Calculated properties

## CH3CH2O adsorbed on Ru(0001) already carrying 5.9 Cl adatoms per square nanometre, cell cross-section 1.02 nm^2
rev-vdW-DF2 results
nearest surface Ru distance from adsorbate O: 2.09 angstrom
d(C–H) in the adsorbate: 1.10 angstrom
intramolecular C–C bond length of the adsorbed species: 1.51 angstrom
d(C–O) in the adsorbate: 1.45 angstrom